Simulation summary

Formula  System  Functional  Remark  Result
Cu2O(100) slab with 5.6 bridge-bonded OH per nm² (native Cu oxide model)  reaction [C5H7O2]* + Ru(tmm)(CO)3 → [C5H7O2]Ru(tmm)(CO)2* + CO (Ru(tmm)(CO)3 = tricarbonyl(trimethylenemethane)ruthenium) at a full inhibitor layer of acetylacetone (enol) (bound by Hacac + OH* → C5H7O2* + H2O; 2.8 per nm²), 1.43 nm² cell, gas at 10 Pa  transition-state theory on r2SCAN+rVV10  not checked against measurements; an unconfirmed saddle; the separated products may be too high; with estimated vibrations  log10 of the net rate per site in s⁻¹ at 150 °C, ignoring competing reactions -23.0; log10 of the net rate per site in s⁻¹ at 250 °C, ignoring competing reactions -18.9; log10 of the net rate per site in s⁻¹ at 350 °C, ignoring competing reactions -16.0
amorphous SiO2 with 4.1 OH per nm²  reaction [C4H9O3P]H* + MoO2Cl2 → [C4H9O3P]MoO2Cl* + HCl at a full inhibitor layer of butylphosphonic acid (bound by BuPO3H2 + OH* → PC4H10O3* + H2O; 3.4 per nm²), less one molecule per cell,, 1.45 nm² cell, gas at 10 Pa  transition-state theory on r2SCAN+rVV10  not checked against measurements; a chelated product may be lower; one patch of a glass that a learned potential made; the slab has a lower form; with estimated vibrations  log10 of the net rate per site in s⁻¹ at 250 °C, ignoring competing reactions 4.0; log10 of the net rate per site in s⁻¹ at 400 °C, ignoring competing reactions 3.5; log10 of the net rate per site in s⁻¹ at 550 °C, ignoring competing reactions 3.1
clean (100) surface of TiN  reaction MoO2Cl2 → MoO2Cl2* (between the inhibitors) at a full inhibitor layer of benzotriazole (bound by benzotriazole → C6H4N3* + ½ H2; 5.0 per nm²), less one molecule per cell,, 1.78 nm² cell, gas at 10 Pa  transition-state theory on rev-vdW-DF2//r2SCAN+rVV10  not checked against measurements; from a constrained structure, not a true saddle; its electronic state is in doubt; the top may be a constrained point on the way into the layer; with estimated vibrations  log10 of the net rate per site in s⁻¹ at 250 °C, ignoring competing reactions -10.7; log10 of the net rate per site in s⁻¹ at 400 °C, ignoring competing reactions -8.7; log10 of the net rate per site in s⁻¹ at 550 °C, ignoring competing reactions -7.4
β-Si3N4(0001) with 6.0 OH and 6.0 NH per nm², carrying the product of O-H* + MoO2Br2 → O-MoO2Br* + HBr  reaction MoO2Br* + H2 → MoHO2* + HBr, 1.50 nm² cell, gas at 10 Pa  transition-state theory on ωB97M-V//r2SCAN+rVV10  not checked against measurements; the reference surface relaxed to a lower form; the slab has a lower form  log10 of the net rate per site in s⁻¹ at 150 °C, ignoring competing reactions -14.8; log10 of the net rate per site in s⁻¹ at 250 °C, ignoring competing reactions -11.6; log10 of the net rate per site in s⁻¹ at 350 °C, ignoring competing reactions -9.4; log10 of the net rate per site in s⁻¹ at 450 °C, ignoring competing reactions -7.8
amorphous HfO2 surface bearing 6.7 OH groups per nm²  reaction C5H13O3Si* + H2O → C5H14O3Si + OH* at a full inhibitor layer of trimethoxy(propyl)silane (bound by Si(nPr)(OMe)3 + H* → SiC5H13O2* + CH4O; 2.5 per nm²), 1.19 nm² cell, gas at 10 Pa  transition-state theory on rev-vdW-DF2//r2SCAN+rVV10  r2SCAN+rVV10 missed its lab check on layers' densities and losses; one patch of a glass that a learned potential made; the loss may only thin the layer  log10 of the net rate per site in s⁻¹ at 150 °C, ignoring competing reactions -2.5; log10 of the net rate per site in s⁻¹ at 250 °C, ignoring competing reactions -1.9; log10 of the net rate per site in s⁻¹ at 350 °C, ignoring competing reactions -1.6; log10 of the net rate per site in s⁻¹ at 450 °C, ignoring competing reactions -1.3
pristine W(110)  reaction [CH3O3S]* + Hf(NMe2)4 → NMe2* + [CH3O3S]Hf(NMe2)3* (Hf(NMe2)4 = tetrakis(dimethylamido)hafnium) at a full inhibitor layer of methanesulfonic acid (bound by MeSO3H → CH3SO3* + ½ H2; 6.1 per nm²), less one molecule per cell,, 1.48 nm² cell, gas at 10 Pa  transition-state theory on r2SCAN+rVV10  not checked against measurements; a lower path may exist; an unconfirmed saddle; its electronic state is in doubt; the product can fall back, so it assumes a further step that takes 1 s; with estimated vibrations  log10 of the net rate per site in s⁻¹ at 150 °C, ignoring competing reactions -25.5; log10 of the net rate per site in s⁻¹ at 250 °C, ignoring competing reactions -24.4; log10 of the net rate per site in s⁻¹ at 350 °C, ignoring competing reactions -23.7
bare C54-TiSi2(001)  reaction MoO2Cl2 → MoOCl2* + O* at a full inhibitor layer of 3-hexyne (bound by hexyne → C6H9* + H*; 2.6 per nm²), 1.57 nm² cell, gas at 10 Pa  transition-state theory on optB88-vdW//r2SCAN+rVV10  not checked against measurements; from a constrained structure, not a true saddle; its electronic state is in doubt; the product can fall back, so it assumes a further step that takes 1 s; the slab has a lower form; with estimated vibrations  log10 of the net rate per site in s⁻¹ at 250 °C, ignoring competing reactions -7.5; log10 of the net rate per site in s⁻¹ at 400 °C, ignoring competing reactions -5.6; log10 of the net rate per site in s⁻¹ at 550 °C, ignoring competing reactions -4.3
pristine Ru(0001)  reaction [C5H6O2]H* + HfCpCl3 → [C5H6O2]Hf(C5H5)Cl2* + HCl (HfCpCl3 = trichloro(cyclopentadienyl)hafnium) at a full inhibitor layer of acetylacetone (enol) (bound by Hacac → C5H7O2* + ½ H2; 2.5 per nm²), 1.57 nm² cell, gas at 10 Pa  transition-state theory on optB88-vdW//r2SCAN+rVV10  not checked against measurements; from a constrained structure, not a true saddle; the products lie above the transition state; with estimated vibrations  log10 of the net rate per site in s⁻¹ at 150 °C, ignoring competing reactions -0.2; log10 of the net rate per site in s⁻¹ at 250 °C, ignoring competing reactions -0.2; log10 of the net rate per site in s⁻¹ at 350 °C, ignoring competing reactions -0.3
pristine Mo(110)  reaction MoO2Cl2 → MoO2Cl* + Cl* at a full inhibitor layer of chlorotrimethylsilane (bound by SiMe3Cl → SiC3H9* + Cl*; 2.0 per nm²), less one molecule per cell,, 1.54 nm² cell, gas at 10 Pa  transition-state theory on rev-vdW-DF2//r2SCAN+rVV10  not checked against measurements; an upper limit; with estimated vibrations  log10 of the net rate per site in s⁻¹ at 250 °C, ignoring competing reactions 4.2; log10 of the net rate per site in s⁻¹ at 400 °C, ignoring competing reactions 4.2; log10 of the net rate per site in s⁻¹ at 550 °C, ignoring competing reactions 4.1
amorphous Al2O3 surface bearing 7.2 OH groups per nm²  reaction O-H* + Mo(NtBu)2(NMe2)2 → O-Mo(NtBu)2(NMe2)* + HNMe2 (Mo(NtBu)2(NMe2)2 = bis(tert-butylimido)bis(dimethylamido)molybdenum) at a full inhibitor layer of aniline (bound by aniline + OH* → C6H6N* + H2O; 4.5 per nm²), less one molecule per cell,, 1.11 nm² cell, gas at 10 Pa  transition-state theory on ωB97M-V//r2SCAN+rVV10  not checked against measurements; crowded by its periodic images; from a constrained structure, not a true saddle; one patch of a glass that a learned potential made; the final products' energy is unknown; the slab has a lower form; with estimated vibrations  log10 of the net rate per site in s⁻¹ at 150 °C, ignoring competing reactions -67.2; log10 of the net rate per site in s⁻¹ at 250 °C, ignoring competing reactions -55.5; log10 of the net rate per site in s⁻¹ at 350 °C, ignoring competing reactions -47.5
pristine Cu(111)  reaction HfCl4 → HfCl3* + Cl* at a full inhibitor layer of hexanethiol (bound by HexSH → C6H13S* + ½ H2; 6.1 per nm²), 1.48 nm² cell, gas at 10 Pa  transition-state theory on rev-vdW-DF2//r2SCAN+rVV10  not checked against measurements; a product has no bond to the surface, and might desorb; an inhibitor lifts off the surface, over an unknown barrier; from a constrained structure, not a true saddle; includes a rearrangement of the surface; the inhibitors move aside, over an unknown barrier; the product can fall back, so it assumes a further step that takes 1 s; the top may be a constrained point on the way into the layer; with estimated vibrations  log10 of the net rate per site in s⁻¹ at 150 °C, ignoring competing reactions -21.6; log10 of the net rate per site in s⁻¹ at 250 °C, ignoring competing reactions -18.4; log10 of the net rate per site in s⁻¹ at 350 °C, ignoring competing reactions -17.3
a-MoO3 with 4.1 OH/nm² (Mo native oxide model)  reaction O-H* + Ru(acac)3 → O-Ru(acac)2* + Hacac (Ru(acac)3 = tris(acetylacetonato)ruthenium), 1.46 nm² cell, gas at 10 Pa  transition-state theory on optB88-vdW//r2SCAN+rVV10  r2SCAN+rVV10 missed its lab check on sticking probabilities; an electron probably moves on adsorption; an upper limit; from a constrained structure, not a true saddle; one patch of a glass that a learned potential made; the adsorbed molecule is an ion; with estimated vibrations  log10 of the net rate per site in s⁻¹ at 150 °C, ignoring competing reactions -0.4; log10 of the net rate per site in s⁻¹ at 250 °C, ignoring competing reactions 1.7; log10 of the net rate per site in s⁻¹ at 350 °C, ignoring competing reactions 2.5; log10 of the net rate per site in s⁻¹ at 450 °C, ignoring competing reactions 1.5
H-capped silicon (100)-(2×1) surface, one H on each atom of the dimers  reaction Si-H* + SiH3(NSi2H6) → Si-NSi2H6* + SiH4, 1.18 nm² cell, gas at 10 Pa  transition-state theory on ωB97M-V//r2SCAN+rVV10  r2SCAN+rVV10 missed its lab check on sticking probabilities; the saddle covers only part of the step; with estimated vibrations  log10 of the net rate per site in s⁻¹ at 150 °C, ignoring competing reactions -16.6; log10 of the net rate per site in s⁻¹ at 250 °C, ignoring competing reactions -13.8; log10 of the net rate per site in s⁻¹ at 350 °C, ignoring competing reactions -11.9; log10 of the net rate per site in s⁻¹ at 450 °C, ignoring competing reactions -10.5